TiNbN2 [P4/mmm], +0.8% uniaxial strain along [001] / DFT-PBEsol / strain energy 1.036 meV/atom / uniaxial stress σ (positive in tension) 4.755 GPa
tetragonal Pt$_{2}$Si [I4/mmm, #139], +1% [001] uniaxial strain / CHGNet 0.3.0 (machine-learned potential) (remark: doubtful) / strain energy 0.291 meV/atom / uniaxial stress σ (positive in tension) 0.468 GPa
GeBiSbTe4, 2D sheet, -2% biaxial strain in its plane / DFT-HSE06 (remark: doubtful: it includes the strain energy of another functional's geometry) / strain energy -0.439 meV/atom
WS2 [P63/mmc], -2% biaxial strain in the (0001) plane / GFN1-xTB (tight binding) / strain energy 10.64 meV/atom / average of the two in-plane principal stresses (tension taken as positive) -5.170 GPa
hexagonal ordered W$_{0.5}$Mo$_{0.5}$STe [P$\bar{6}$m2, #187], ε$_{biax}$ = +0.5% in the (10$\bar{1}$0) plane / rev-vdW-DF2 / strain energy 0.101 meV/atom / average of the two in-plane principal stresses (tension taken as positive) 0.429 GPa
tetragonal ordered Cs$_{2}$Na$_{0.5}$Li$_{0.5}$SbCl$_{6}$ [I4/mmm, #139], -3% [001] uniaxial strain / DFT-PBEsol / strain energy 4.962 meV/atom / uniaxial stress σ (positive in tension) -1.840 GPa
α-Ga2O3 [R-3c], +1% biaxial strain in the (0001) plane / GFN1-xTB (tight binding) / strain energy 1.924 meV/atom / average of the two in-plane principal stresses (tension taken as positive) 2.871 GPa
3R-GaSe, ε$_{biax}$ = +3% in the (0001) plane / DFT (LDA) / strain energy 14.89 meV/atom / average of the two in-plane principal stresses (tension taken as positive) 3.199 GPa
orthorhombic ordered In$_{0.75}$Ga$_{0.25}$P$_{0.75}$As$_{0.25}$ [Pmm2, #25], ε$_{biax}$ = +1.2% in the (001) plane / PET-OMat-S+D3(BJ) (machine-learned potential) / strain energy 1.893 meV/atom / average of the two in-plane principal stresses (tension taken as positive) 1.010 GPa
Mg4SSe3 [Pm], -3.6% uniaxial strain along [001] / DFT-PBEsol / strain energy 4.256 meV/atom / uniaxial stress σ (positive in tension) -1.422 GPa
triclinic In$_{2}$Ga$_{3}$AsN$_{4}$ [P1, #1], +2.4% [001] uniaxial strain / GFN1-xTB (tight binding) / strain energy 2.899 meV/atom / uniaxial stress σ (positive in tension) 2.470 GPa
monoclinic ordered Ga$_{0.75}$Al$_{0.25}$N [Pm, #6], -3% biaxial strain in (001), no Poisson relaxation / GFN1-xTB (tight binding) / strain energy 18.27 meV/atom / average of the two in-plane principal stresses (tension taken as positive) -8.158 GPa
rhombohedral ordered CdIn$_{1.5}$Ga$_{0.5}$O$_{4}$ [R$\bar{3}$m, #166], ε$_{biax}$ = +0.8% in the (0001) plane / DFT-PBE / strain energy 0.963 meV/atom / average of the two in-plane principal stresses (tension taken as positive) 1.913 GPa
hexagonal BaS [P6$_{3}$/mmc, #194], +2.4% uniaxial deformation along [1$\bar{1}$00], cell otherwise fixed / PBE+D3 / strain energy 3.479 meV/atom / uniaxial stress σ (positive in tension) 1.590 GPa
TiMo3Co8 [P-4m2], +1% biaxial strain in the (001) plane / EAM (force field) / strain energy 1.814 meV/atom / average of the two in-plane principal stresses (tension taken as positive) 2.177 GPa
Ba2ZrTiO6 [Fm-3m], -1.5% uniaxial strain along [110] / DFT (LDA) / strain energy 2.680 meV/atom / uniaxial stress σ (positive in tension) -4.231 GPa
monoclinic Ti$_{3}$SiO$_{8}$ [P2/m, #10], ε$_{biax}$ = -3.6% in the (001) plane / rigid-ion Morse (force field) / strain energy 37.86 meV/atom / average of the two in-plane principal stresses (tension taken as positive) -17.59 GPa
Ca6SnGeO2 [P4/mmm], -1.2% biaxial strain in the (001) plane / PBE+D3(BJ) / strain energy 2.773 meV/atom / average of the two in-plane principal stresses (tension taken as positive) -1.784 GPa
orthorhombic Co$_{3}$NiSi$_{8}$ [Pmmm, #47], ε$_{biax}$ = +3% in the (001) plane / DFT-PBEsol / strain energy 21.39 meV/atom / average of the two in-plane principal stresses (tension taken as positive) 8.476 GPa
orthorhombic ordered ZnS$_{0.25}$Se$_{0.5}$Te$_{0.25}$ [Pmm2, #25], +2% [100] uniaxial strain / Stillinger-Weber (force field) / strain energy 2.921 meV/atom / uniaxial stress σ (positive in tension) 1.984 GPa
monoclinic ordered Sn$_{0.125}$Ge$_{0.125}$Si$_{0.75}$ [Pm, #6], +1.5% uniaxial deformation along [010], cell otherwise fixed / PET-MAD-S 1.6 (machine-learned potential) / strain energy 2.095 meV/atom / uniaxial stress σ (positive in tension) 2.021 GPa
trigonal ordered In$_{0.25}$Ga$_{0.75}$N [P3m1, #156], -3% uniaxial deformation along [0001], cell otherwise fixed / GFN1-xTB (tight binding) / strain energy 7.759 meV/atom / uniaxial stress σ (positive in tension) -6.059 GPa
trigonal ordered CuIn$_{0.5}$Al$_{0.5}$O$_{2}$ [P$\bar{3}$m1, #164], +3.6% uniaxial deformation along [1$\bar{1}$00], cell otherwise fixed / MACE-MPA-0+D3(BJ) (machine-learned potential) / strain energy 8.187 meV/atom / uniaxial stress σ (positive in tension) 5.975 GPa
rhombohedral ScZnAlO$_{4}$ [R3m, #160], ε$_{biax}$ = -1.2% in the (0001) plane / DFT-r2SCAN / strain energy 3.248 meV/atom / average of the two in-plane principal stresses (tension taken as positive) -4.112 GPa
AlB2-type TiB$_{2}$, +1.12% [0001]/[1$\bar{1}$00] shear strain / SevenNet-0 (machine-learned potential) / strain energy 0.507 meV/atom / shear stress component 1.688 GPa
MnTe [P63/mmc], +2.4% biaxial strain in the (0001) plane / SevenNet-0 (machine-learned potential) / strain energy 5.846 meV/atom / average of the two in-plane principal stresses (tension taken as positive) 1.649 GPa
WMoS3Se [P3m1], +0.5% biaxial strain in the (0001) plane / GFN1-xTB (tight binding) / strain energy 0.553 meV/atom / average of the two in-plane principal stresses (tension taken as positive) 0.992 GPa
orthorhombic PbSnTe$_{2}$ [Pmma, #51], ε$_{biax}$ = -1% in the (001) plane / DFT-PBEsol / strain energy 1.201 meV/atom / average of the two in-plane principal stresses (tension taken as positive) -0.588 GPa
orthorhombic InPO$_{4}$ [Pnma, #62], +1.2% [010] uniaxial strain / DFT-PBEsol / strain energy 0.591 meV/atom / uniaxial stress σ (positive in tension) 1.554 GPa
YGaN2 [P3m1], -2.4% biaxial strain in the (0001) plane / DFT-r2SCAN (remark: doubtful: it includes the strain energy of another functional's geometry) / strain energy 12.22 meV/atom
orthorhombic Nb$_{4}$Zn$_{3}$Al$_{6}$Si$_{3}$ [Pmm2, #25], ε$_{biax}$ = -1% in the (010) plane / MACE-MPA-0 (machine-learned potential) / strain energy 2.257 meV/atom / average of the two in-plane principal stresses (tension taken as positive) -2.445 GPa
rhombohedral ordered Cd$_{0.4}$Zn$_{0.6}$S$_{0.6}$Te$_{0.4}$ [R3m, #160], ε$_{biax}$ = +0.5% in the (11$\bar{2}$0) plane / Stillinger-Weber (force field) / strain energy 0.512 meV/atom / average of the two in-plane principal stresses (tension taken as positive) 0.647 GPa